formula & symmetry & method & remark & result \\
\hline
RbK2GdCr2O8 & C2 & r2SCAN+U shifted to the HSE06 gap & - & calculated absorption onset energy minus bandgap 0.04 eV; absorption threshold for vertical transitions at α = 10 μm⁻¹ 2.59 eV; direct optical absorption coefficient α at λ = 589 nm 0.00 per μm; ideal solar cell efficiency for a 0.5 μm thick absorber with direct absorption only 11.1 % \\
Rb2BiNpTe4 & P2/m & r2SCAN+rVV10 shifted to the HSE06 gap & - & calculated absorption onset energy minus bandgap 0.37 eV; absorption threshold for vertical transitions at α = 10 μm⁻¹ 2.88 eV; direct optical absorption coefficient α at λ = 589 nm 1.7 per μm; ideal solar cell efficiency for a 0.5 μm thick absorber with direct absorption only 17.7 % \\
Mn₂VO₆ & P4₂/mnm, #136 & r2SCAN+U shifted to the HSE06 gap & - & calculated absorption onset energy minus bandgap 0.47 eV; absorption threshold for vertical transitions at α = 10 μm⁻¹ 1.72 eV; direct optical absorption coefficient α at λ = 589 nm 14 per μm; ideal solar cell efficiency for a 0.5 μm thick absorber with direct absorption only 19.0 % \\
BaTeF & C2/m, #12 & r2SCAN+rVV10 shifted to the HSE06 gap & - & calculated absorption onset energy minus bandgap 0.32 eV; absorption threshold for vertical transitions at α = 10 μm⁻¹ 2.85 eV; direct optical absorption coefficient α at λ = 589 nm 0.00 per μm; ideal solar cell efficiency for a 0.5 μm thick absorber with direct absorption only 9.0 % \\
Mg₃In₂S₆ & R3, #146 & r2SCAN+rVV10 shifted to the HSE06 gap & - & calculated absorption onset energy minus bandgap 0.49 eV; absorption threshold for vertical transitions at α = 10 μm⁻¹ 4.09 eV; direct optical absorption coefficient α at λ = 589 nm 0.00 per μm; ideal solar cell efficiency for a 0.5 μm thick absorber with direct absorption only 5.1 % \\
RbGaH₂ & Pnma, #62 & r2SCAN shifted to the HSE06 gap & - & calculated absorption onset energy minus bandgap 0.10 eV; absorption threshold for vertical transitions at α = 10 μm⁻¹ 2.25 eV; direct optical absorption coefficient α at λ = 589 nm 0.00 per μm; ideal solar cell efficiency for a 0.5 μm thick absorber with direct absorption only 17.6 % \\
MoTe₂ (molybdenum ditelluride) & P6₃mc, #186 & r2SCAN+rVV10 shifted to the HSE06 gap & - & calculated absorption onset energy minus bandgap 0.15 eV; absorption threshold for vertical transitions at α = 10 μm⁻¹ 1.50 eV; direct optical absorption coefficient α at λ = 589 nm 31 per μm; ideal solar cell efficiency for a 0.5 μm thick absorber with direct absorption only 28.5 % \\
K₃ScNp₂Te₆ & C2/m, #12 & r2SCAN+rVV10 shifted to the HSE06 gap & - & calculated absorption onset energy minus bandgap 0.23 eV; absorption threshold for vertical transitions at α = 10 μm⁻¹ 2.04 eV; ideal solar cell efficiency for a 0.5 μm thick absorber with direct absorption only 22.4 % \\
Li2AgCaF8 & C2/m & r2SCAN shifted to the HSE06 gap & - & calculated absorption onset energy minus bandgap 0.08 eV; absorption threshold for vertical transitions at α = 10 μm⁻¹ 2.34 eV; direct optical absorption coefficient α at λ = 589 nm 0.00 per μm; ideal solar cell efficiency for a 0.5 μm thick absorber with direct absorption only 16.5 % \\
PtSnS₄ & P2/m, #10 & r2SCAN+rVV10 shifted to the HSE06 gap & - & calculated absorption onset energy minus bandgap 0.43 eV; absorption threshold for vertical transitions at α = 10 μm⁻¹ 2.42 eV; direct optical absorption coefficient α at λ = 589 nm 0.00 per μm; ideal solar cell efficiency for a 0.5 μm thick absorber with direct absorption only 13.9 % \\
Ca6AuN3Br2 & P-3m1 & r2SCAN shifted to the HSE06 gap & - & calculated absorption onset energy minus bandgap 0.14 eV; absorption threshold for vertical transitions at α = 10 μm⁻¹ 2.25 eV; direct optical absorption coefficient α at λ = 589 nm 2.6 per μm; ideal solar cell efficiency for a 0.5 μm thick absorber with direct absorption only 25.1 % \\
InTeSe & P2₁/c, #14 & r2SCAN+rVV10 shifted to the HSE06 gap & - & calculated absorption onset energy minus bandgap 0.19 eV; absorption threshold for vertical transitions at α = 10 μm⁻¹ 1.74 eV; ideal solar cell efficiency for a 0.5 μm thick absorber with direct absorption only 26.7 % \\
C₈H₈ClN₃S & P-1, #2 & r2SCAN+rVV10 shifted to the HSE06 gap & - & calculated absorption onset energy minus bandgap 0.11 eV; absorption threshold for vertical transitions at α = 10 μm⁻¹ 3.47 eV; direct optical absorption coefficient α at λ = 589 nm 0.00 per μm; ideal solar cell efficiency for a 0.5 μm thick absorber with direct absorption only 1.4 % \\
NdY₂In₃Se₆ & C2/m, #12 & r2SCAN+rVV10 shifted to the HSE06 gap & 4f levels left out & calculated absorption onset energy minus bandgap 1.01 eV; absorption threshold for vertical transitions at α = 10 μm⁻¹ 2.83 eV; direct optical absorption coefficient α at λ = 589 nm 0.94 per μm; ideal solar cell efficiency for a 0.5 μm thick absorber with direct absorption only 8.8 % \\
C8H5NO2 & P-1 & r2SCAN+rVV10 shifted to the HSE06 gap & - & calculated absorption onset energy minus bandgap 0.10 eV; absorption threshold for vertical transitions at α = 10 μm⁻¹ 3.26 eV; direct optical absorption coefficient α at λ = 589 nm 0.00 per μm; ideal solar cell efficiency for a 0.5 μm thick absorber with direct absorption only 2.9 % \\
KLiSnAs2 & C2/m & r2SCAN+rVV10 shifted to the HSE06 gap & - & calculated absorption onset energy minus bandgap 0.08 eV; absorption threshold for vertical transitions at α = 10 μm⁻¹ 2.37 eV; direct optical absorption coefficient α at λ = 589 nm 6.5 per μm; ideal solar cell efficiency for a 0.5 μm thick absorber with direct absorption only 17.7 % \\
Ca2HfS4 & Pbam & r2SCAN shifted to the HSE06 gap & - & calculated absorption onset energy minus bandgap 0.44 eV; absorption threshold for vertical transitions at α = 10 μm⁻¹ 3.84 eV; direct optical absorption coefficient α at λ = 589 nm 0.00 per μm; ideal solar cell efficiency for a 0.5 μm thick absorber with direct absorption only 6.5 % \\
FrLi₂Bi & Pmmn, #59 & r2SCAN+rVV10 shifted to the HSE06 gap & - & calculated absorption onset energy minus bandgap 0.60 eV; absorption threshold for vertical transitions at α = 10 μm⁻¹ 1.91 eV; direct optical absorption coefficient α at λ = 589 nm 12 per μm; ideal solar cell efficiency for a 0.5 μm thick absorber with direct absorption only 13.7 % \\
KAuPuSe₃ & Cmcm, #63 & r2SCAN+rVV10 shifted to the HSE06 gap & - & calculated absorption onset energy minus bandgap 0.32 eV; absorption threshold for vertical transitions at α = 10 μm⁻¹ 1.29 eV; ideal solar cell efficiency for a 0.5 μm thick absorber with direct absorption only 11.9 % \\
defect chalcopyrite manganese gallium selenide & - & r2SCAN shifted to the HSE06 gap & - & calculated absorption onset energy minus bandgap 0.08 eV; absorption threshold for vertical transitions at α = 10 μm⁻¹ 3.22 eV; direct optical absorption coefficient α at λ = 589 nm 0.00 per μm; ideal solar cell efficiency for a 0.5 μm thick absorber with direct absorption only 7.6 % \\
PbCeBr₆ & R-3, #148 & r2SCAN+rVV10 shifted to the HSE06 gap & - & calculated absorption onset energy minus bandgap 0.21 eV; absorption threshold for vertical transitions at α = 10 μm⁻¹ 2.33 eV; direct optical absorption coefficient α at λ = 589 nm 0.042 per μm; ideal solar cell efficiency for a 0.5 μm thick absorber with direct absorption only 16.7 % \\
Ba₈Bi₄O₁₇ & I4mm, #107 & r2SCAN shifted to the HSE06 gap & - & calculated absorption onset energy minus bandgap 0.63 eV; absorption threshold for vertical transitions at α = 10 μm⁻¹ 2.58 eV; direct optical absorption coefficient α at λ = 589 nm 0.00 per μm; ideal solar cell efficiency for a 0.5 μm thick absorber with direct absorption only 10.2 % \\
SrHgPaBr₆ & P-31c, #163 & r2SCAN+rVV10 shifted to the HSE06 gap & - & calculated absorption onset energy minus bandgap 0.77 eV; absorption threshold for vertical transitions at α = 10 μm⁻¹ 3.95 eV; direct optical absorption coefficient α at λ = 589 nm 0.00 per μm; ideal solar cell efficiency for a 0.5 μm thick absorber with direct absorption only 2.0 % \\
ZnIn₂Te₄ (zinc indium telluride) & I-42m, #121 & r2SCAN+rVV10 shifted to the HSE06 gap & - & calculated absorption onset energy minus bandgap 0.07 eV; absorption threshold for vertical transitions at α = 10 μm⁻¹ 2.46 eV; direct optical absorption coefficient α at λ = 589 nm 5.1 per μm; ideal solar cell efficiency for a 0.5 μm thick absorber with direct absorption only 29.0 % \\